Computed values

formula; space group; system; method; theoretical Kane energy of the transition across the least direct gap [eV]
CrAsO4; I41md; gap: HSE06, wavelength: 589, thickness: 500; DFT-r2SCAN; 0.00
TlCaI3 (thallium calcium iodide); Cmcm, orthorhombic; gap: HSE06, wavelength: 589, thickness: 500; r2SCAN+rVV10; 0.54
tetragonal Br5CsPb2; -; gap: HSE06, wavelength: 589, thickness: 500; r2SCAN+rVV10; 0.11
H2Se4TaV; P-6m2, hexagonal; gap: HSE06, wavelength: 589, thickness: 500; r2SCAN+rVV10; 0.10
K2CuAuBr6 (potassium copper gold bromide); P21/c, monoclinic; gap: HSE06, wavelength: 1550, thickness: 500; r2SCAN+rVV10; 1.20
Li4Ca3V2N6 (lithium calcium vanadium nitride); C2/m, monoclinic; gap: HSE06, wavelength: 589, thickness: 500; r2SCAN+rVV10; 0.05
scheelite-type LaNaO8W2; I-4, tetragonal; gap: HSE06, wavelength: 589, thickness: 500; DFT-r2SCAN; 0.22
Ag2LiS3Sb; Cc, monoclinic; gap: HSE06, wavelength: 589, thickness: 500; r2SCAN+rVV10; 0.49
Cs2CdI4 (cesium cadmium iodide); C2221, orthorhombic; gap: HSE06, wavelength: 589, thickness: 500; r2SCAN+rVV10; 3.21
NaMnF3 (sodium manganese fluoride); Fddd, orthorhombic; gap: HSE06, wavelength: 589, thickness: 500; r2SCAN+U; 0.00
F2I2Sn; Cmce, orthorhombic; gap: HSE06, wavelength: 589, thickness: 500; r2SCAN+rVV10; 0.65
AlSb (aluminum antimonide); -; gap: HSE06, wavelength: 589, thickness: 500; r2SCAN+rVV10; 17.72
As4KN3O6; P6/mmm, hexagonal; gap: HSE06, wavelength: 589, thickness: 500; r2SCAN+rVV10; 0.00
Ni2O7P2; P-31m, trigonal; gap: HSE06, wavelength: 589, thickness: 500; r2SCAN+U; 0.14
MoSi2P4; P63/mmc; gap: G0W0, wavelength: 808, thickness: 500; DFT-r2SCAN; 1.90
filled skutterudite Fe4P12Th; -; gap: HSE06, wavelength: 589, thickness: 500; DFT-r2SCAN; 0.00